First-principles data

Within r2SCAN, AsC2GeV4 (P-6m2) is found to have a minimum V–C interatomic distance of 2.04 Å, a minimum V–As interatomic distance of 2.52 Å and a minimum V–Ge interatomic distance of 2.61 Å.

AuK4P2Rb (P63/mmc) was studied in r2SCAN+rVV10 shifted to the HSE06 gap, where its calculated offset of the absorption onset above the band gap equals 0.50 eV, its energy at which direct absorption first reaches 10 per micrometre equals 2.28 eV, its coefficient of direct absorption for 589 nm light equals 3.8 per μm and its ideal PCE at 0.5 μm absorber thickness (direct transitions only) equals 20.9 %.

Within r2SCAN, Sr2HfRuO6 (Fm-3m) is found to have a mean local plus induced spin moment per Ru atom of 1.99 Bohr magnetons.

Within r2SCAN+U, CuNp3O12Tl2 (P-1) is found to have a m(Cu) of 0.69 Bohr magnetons.

InP2RbSe6 (P-1) was studied in r2SCAN+rVV10, where its Bader volume averaged over Rb sites equals 28.9 Å³, its Bader volume averaged over In sites equals 17.2 Å³, its Bader volume averaged over P sites equals 15.0 Å³ and its Bader volume averaged over Se sites equals 33.2 Å³.

Within r2SCAN+rVV10, C15H17N3O4 (P-1) is found to have an energy above the convex hull of 193 meV/atom, a cohesion energy of 4.90 eV per atom and a crystallographic density D_x of 1.43 g/cm3.

MgRuSi (Pnma) was studied in HSE06, where its calculated band-gap energy equals 0.00 eV.

Within r2SCAN+rVV10, As4Ba2SnZn2 (C2/m) is found to have a ρλ along the worst axis of 901 ×10⁻¹⁶ Ω m².

Ag2SSe2Te (Cmc21) was studied in r2SCAN+rVV10, where its per-atom electron population of the occupied Ag(4d) states equals 9.8, its silver 4d band centre (filled states only, valence band top at zero) equals -3.36 eV, its per-atom electron population of the occupied Te(5s) states equals 1.8, its tellurium 5s band centre (filled states only, valence band top at zero) equals -12.10 eV, its per-atom electron population of the occupied Te(5p) states equals 3.3 and its per-atom electron population of the occupied Se(4p) states equals 4.6.

Within r2SCAN, Ca3Cu4Zn2 (C2/m) is found to have an atomic volume of 19.6 Å^3/atom.

Within r2SCAN, BaRhGa6 (P4/mmm) is found to have a bandwidth of hyperbolic dispersion of 0.00 eV and a mean ε2 over 800–2500 nm (interband only, no Drude term) of 43.

O14P4Sn3 (P-1) was studied in r2SCAN + SOC, where its valence-band spin splitting equals 0.00 meV, its valence-band linear Rashba/Dresselhaus spin-splitting coefficient equals 0.00 eV Å, its spin-orbit-induced spin splitting in the conduction band equals 0.00 meV and its k-linear conduction-band spin-splitting coefficient equals 0.00 eV Å.

Mg3Rh4Si (I4/mmm) was studied in r2SCAN, where its ρλ along the worst axis equals 14.2 ×10⁻¹⁶ Ω m².

FeHfIrTi (F-43m) was studied in r2SCAN, where its ΔE_f equals -0.63 eV per atom.

Within r2SCAN, AlCoDy3S7 (P63) is found to have a Bader volume averaged over Dy sites of 15.6 Å³, a Bader volume averaged over Co sites of 10.5 Å³, a Bader volume averaged over Al sites of 4.9 Å³ and a Bader volume averaged over S sites of 25.9 Å³.

C3Nb2P3Ti4 (C2/c) was studied in r2SCAN, where its occupied P 3p band center relative to the Fermi level equals -3.49 eV.